DFT results

MACE-MPA-0 (machine-learned potential) run on MgZr2Rh (P4mm) (remark: without LO-TO splitting) finished: top optical phonon = 235 cm-1
r²SCAN run on Fr2ZnCdI6 (P-3m1, #164), on the lattice of Fr2MgZnI6 finished: mean distance to the nearest neighbour = 3.147 Å, mean distance from the Cd site to its 6 nearest neighbours = 2.976 Å